[r²SCAN+rVV10] Ba2CuO4 (I4/mmm, #139): cell volume per atom = 14.6 Å^3/atom
[r²SCAN+U] CdNiF5 (P-1): cell volume per atom = 12.7 Å^3/atom
[GGA-PBEsol] L12 NiPt3 (Pm-3m, #221): cell volume per atom = 14.0 Å^3/atom
[GGA-PBEsol] NbFe4Al5 (C2/m, #12): cell volume per atom = 12.5 Å^3/atom
[GGA-PBE] NiRh2O4 (Fd-3m, #227): cell volume per atom = 11.2 Å^3/atom
[HSE06+D3] Hg3AsTe4I (P63mc, #186): cell volume per atom = 31.2 Å^3/atom
[r²SCAN] LaOs2O6 (P21/m, #11): cell volume per atom = 12.5 Å^3/atom
[r²SCAN] double perovskite Sr2ZnTeO6 (I4/m, #87): cell volume per atom = 12.6 Å^3/atom